Calculated properties

Task: estimate the ωB97X-D3(BJ) result for gaseous ZrF(OH) (name: fluoro(hydroxo)zirconium) (remark: a ground state's spin is unsure).
Answer: zero-point energy 0.384 eV

Q: What does LAK give for Pt3Lu5 (P63/mcm) (r2SCAN-optimized geometry)?
A: The ballistic conductance per area (across the (0001) plane) is 0.523 ×10¹⁵ S/m², the ballistic conductance per area (across the (10-10) plane) is 0.348 ×10¹⁵ S/m², the ballistic conductance per area (across the (11-20) plane) is 0.352 ×10¹⁵ S/m² and the ballistic conductance per area (across the (10-11) plane) is 0.464 ×10¹⁵ S/m².

Task: estimate the LAK on r²SCAN geometries result for an In atom (neighbours O at 2.10, 2.15, 2.16, 2.21, 2.24 and 2.28 Å; nearest metal Ga at 2.99 Å; 3.65 Å from the defect) at an O vacancy (charge +1; the missing O was bonded to 1 In, 1 Ga and 1 Zn; nearest metals Zn at 2.1 Å, In at 2.4 Å, Ga at 2.4 Å, Ga at 2.6 Å and Zn at 3.2 Å) in In-Ga-Zn oxide (amorphous, 3:2:1 metal atomic ratio) (remark: a learned potential made the glass; this form is never the stable one in HSE06).
Answer: net s spin on the atom (in its PAW sphere) 0.001 electrons, net p spin on the atom (in its PAW sphere) 0.001 electrons and net d spin on the atom (in its PAW sphere) 0.000 electrons

Task: estimate the r²SCAN+rVV10 result for an adatom of Ag on free-standing monolayer 1T-SnS2 (remark: a carrier spreads over the cell; such values missed their lab check).
Answer: transition level above valence band (0/-1) 2.20 eV, transition level below conduction band (0/-1) -0.24 eV and transition level relative to the vacuum level (0/-1) -4.92 eV

Task: estimate the scalar-relativistic CCSD(T) result for an isolated Ar⁰–Kr⁰ atom pair (collision: head-on, energy: CM frame, electronic state: lowest found) (remark: the same calculation in r2SCAN missed its lab check on noble gases' repulsion below 80 eV).
Answer: distance of closest approach (at 1 eV) 2.552 Å, distance of closest approach (at 3 eV) 2.233 Å, distance of closest approach (at 10 eV) 1.853 Å, distance of closest approach (at 30 eV) 1.472 Å, distance of closest approach (at 100 eV) 1.085 Å and distance of closest approach (at 300 eV) 0.797 Å

Task: estimate the LAK on r²SCAN geometries result for an In atom (neighbours O at 2.09, 2.10, 2.15, 2.18 and 2.22 Å; nearest metal Zn at 3.21 Å; 3.49 Å from the defect) at an O vacancy holding one H (charge 0; as H on metal; the missing O was bonded to 2 In and 1 Zn; nearest metals In at 1.8 Å, In at 1.9 Å, Zn at 2.2 Å, Zn at 2.5 Å and In at 3.5 Å) in a-InGaZnO4 at a low density of 5.24 g/cm³ (remark: not checked against measurements; a learned potential made the glass; the isotropic part lacks core polarization; this form is never the stable one in HSE06).
Answer: isotropic ¹¹⁵In hyperfine coupling 42.6 MHz, principal ¹¹⁵In hyperfine value (smallest in size) 41.6 MHz, principal ¹¹⁵In hyperfine value (middle in size) 42.3 MHz and principal ¹¹⁵In hyperfine value (largest in size) 44.0 MHz

Q: What does DFT (r2SCAN) give for a free-standing 0.48 nm thick (100) film of W (Im-3m) (3 atomic layers) (remark: not checked against measurements; magnetic here, unlike the bulk, perhaps spuriously)?
A: The excess energy over the bulk crystal (0 K) is 1.876 eV/atom and the excess energy per nominal surface area (0 K) is 4.48 J/m².

Q: What does ωB97M-V//ωB97X-D3(BJ) give for the gas-phase dipolar dissociation e⁻ + RuH(CO) → RuH⁻ + CO⁺ + e⁻ (remark: not checked against measurements; spin-contaminated)?
A: The thermochemical threshold energy at 0 K is 15.52 eV.

Task: estimate the DFT (r2SCAN) result for m-Hf0.5Zr0.5O2 (space group P21/c) with substitutional Gd at 6.25% of cation sites and F at 3.12% of anion sites (σ = 0, single SQS configuration, Hf15Zr15Gd2O62F2) (remark: not checked against measurements; 4f levels left out).
Answer: theoretical band gap (counting any defect levels) 4.38 eV

Q: What does a collision-limit estimate on ωB97M(2)//PBE0-D3(BJ) give for the gas-phase reaction Ga(nPr)Cl2 → GaCl2 + nPr (remark: not checked against measurements)?
A: The log10 of an upper bound on the high-pressure rate constant in s⁻¹ (200 °C) is -14.6, the log10 of an upper bound on the high-pressure rate constant in s⁻¹ (300 °C) is -8.6 and the log10 of an upper bound on the high-pressure rate constant in s⁻¹ (400 °C) is -4.4.

Task: estimate the DFT (PBEsol) result for antipolar orthorhombic (Pbca) ZrO2 doped with 25 cat.% Ce (σ = 0, single SQS configuration, Zr24Ce8O64) (remark: not checked against measurements; the polar phase is strongly distorted).
Answer: energy relative to the polar Pca21 phase 6.6 meV per formula unit

Task: estimate the transition-state theory on rev-vdW-DF2//r²SCAN+rVV10 (no better than guessing on published processes) result for the initial uptake of WCl5 after the inhibitor bis(dimethylamino)dimethylsilane (100 Pa; a layer with a one-molecule gap in each cell wherever it stays) on clean tungsten (110) versus OH-terminated amorphous SiO2 (4.1 OH/nm²) (gas-phase precursor at a pressure of 10 Pa) (remark: this method missed its lab check on sticking probabilities; first steps on ideal surfaces, not a film's selectivity; one patch of a glass that a learned potential made; the slab has a lower form; this approach missed its lab check on selectivity; uptake on W(110) may be too high).
Answer: log10 of the uptake rate on W(110) over that on SiO2 (250 °C) 7.0

Q: What does r²SCAN-D4//ωB97X-D3(BJ) give for the O⁻ + Te(OH)⁺ ion-pair channel of gas-phase TeO(OH) under electron impact (remark: not checked against measurements)?
A: The thermochemical threshold energy at 0 K is 11.09 eV.

Q: What does r²SCAN with semicore states give for a Ga atom (bonded to 4 O at 1.83 to 1.91 Å) in amorphous In-Ga-Zn oxide (In:Ga:Zn = 1:3:6) (defect-free, quenched sample 1) (remark: such values missed their lab check; a learned potential made the glass)?
A: The quadrupole coupling C_Q of ⁷¹Ga is 23.3 MHz.

Task: estimate the hybrid DFT (HSE06) result for W on Ga's site in beta-Ga2O3 (C2/m) (on the Ga site with 6 O neighbours at a mean 2.00 Å, net spin 1 μB at charge +2 and 2 μB at charge +1) (remark: such energies were too low in their lab check).
Answer: vertical emission energy if radiative (electron capture at charge +2) 0.21 eV and vertical photoionization energy (electron release from charge +1) 2.23 eV

Q: What does transition-state theory on HSE06-D3(BJ)//r²SCAN+rVV10 (no better than guessing on published processes) give for the initial uptake of bis(ethylcyclopentadienyl)ruthenium with no inhibitor on natively oxidized Cu (modeled by Cu2O(100), 5.6 μ-OH/nm²) vs SiOCH (modeled by methylated a-SiO2, 2.8 Si-CH3/nm², 1.4 OH/nm²) (gas-phase precursor at a pressure of 10 Pa) (remark: r2SCAN+rVV10 missed its lab check on sticking probabilities; first steps on ideal surfaces, not a film's selectivity; one patch of a glass that a learned potential made; the slab may have a lower form; this approach missed its lab check on selectivity; uptake on SiOCH may be too high; uptake on oxidised Cu may be too high)?
A: The log10 of the uptake rate on oxidised Cu over that on SiOCH (250 °C) is 10.2 and the log10 of the uptake rate on oxidised Cu over that on SiOCH (350 °C) is 8.0.

Task: estimate the r²SCAN+rVV10 result for Zn-Hf co-doped wurtzite Al0.75Sc0.25N with 2.08% Zn and 2.08% Hf on the cation sites (single-domain, fully relaxed Al34Sc12HfZnN48 supercell, one special quasi-random structure) (remark: not checked against measurements).
Answer: elastic constant C11 324 GPa, elastic constant C12 148 GPa, elastic constant C13 130 GPa, elastic constant C33 246 GPa and elastic constant C44 102 GPa

Task: estimate the scalar-relativistic LDA result for an isolated Nb⁰–In⁰ atom pair (collision: head-on, energy: CM frame, electronic state: lowest found) (remark: not checked against measurements).
Answer: distance of closest approach (at 1000 eV) 0.696 Å and distance of closest approach (at 3000 eV) 0.4936 Å

Task: estimate the scalar-relativistic r²SCAN result for an isolated Fe⁰–Nb⁰ atom pair (spin treatment: unrestricted, state: lowest found) (remark: spin-contaminated, so the true ground state's may differ).
Answer: net number of unpaired spins (1.1 Å apart) 1, net number of unpaired spins (1.2 Å apart) 1, net number of unpaired spins (1.4 Å apart) 1, net number of unpaired spins (1.5 Å apart) 1 and net number of unpaired spins (1.8 Å apart) 1

Q: What does HSE06 on r²SCAN+rVV10 geometries give for wurtzite AlN containing 33.3 at.% ytterbium relative to total cations (zero stress, single Al32Yb16N48 SQS, homogeneous polarization switching via the nonpolar h-BN-like phase) (remark: not checked against measurements)?
A: The switching barrier is 181.6 meV per formula unit.

Task: estimate the r²SCAN+rVV10//rev-vdW-DF2 result for the reaction SiH3F* → SiH3* + F* on Mo(110) (remark: the same calculation in rev-vdW-DF2 missed its lab check; it probably has a faster way to split).
Answer: activation barrier from the adsorbed reactant 1.53 eV and energy of the transition state relative to the gas-phase reactant -1.32 eV

Q: What does DD-PBE0 on HSE06 geometries give for V_P in indium(III) phosphide (InP) (charge +2, spin 1/2, about C3v symmetry, nucleus: P with 4 In at 2.51 to 2.59 Å, 5.05 Å from the atom with the most spin, mean of 3 alike) (remark: this charge is never the stable one)?
A: The net spin on the atom (in its Voronoi cell) is 0.017 electrons.

Q: What does ωB97M-V//r²SCAN+rVV10 give for F2 on am-SiO2 with a surface OH concentration of 4.1×10¹⁴ cm⁻² (associative (non-dissociative) adsorption at 0.69 nm⁻²) (remark: the same calculation in r2SCAN+rVV10 missed its lab check; one small patch, and a learned potential made the glass; the surface is metastable, as it has a lower form; at best metastable, as a reacted form is lower in r2SCAN+rVV10)?
A: The adsorption energy (negative if bound) is 0.20 eV.

Task: estimate the transition-state theory on optB88-vdW//r²SCAN+rVV10 result for (cyclopentadienyl)tris(dimethylamido)hafnium adsorbed on a full inhibitor layer of 2,2,6,6-tetramethyl-3,5-heptanedione (enol) (bound by Hthd → C11H19O2* + ½ H2; 1.9 per nm²), less one molecule per cell, on bare Ru(0001) (1.57 nm² cell, gas at 10 Pa) (remark: not checked against measurements; with estimated vibrations).
Answer: log10 of the equilibrium fractional coverage by the intact molecule, ignoring reactions (250 °C) 0.0